Computed values

Within transition-state theory on HSE06-D3(BJ)//r2SCAN+rVV10, H2O adsorbed on a full inhibitor layer of butanoic acid (bound by nPrCOOH + OH* → C4H7O2* + H2O; 5.0 per nm²) on amorphous HfO2 with 6.7 OH per nm² (1.19 nm² cell, gas at 10 Pa) (remark: r2SCAN+rVV10 missed its lab check on layers' densities and losses; one patch of a glass that a learned potential made) is found to have a log10 of the equilibrium fractional coverage by the intact molecule, ignoring reactions (250 °C) of -5.6.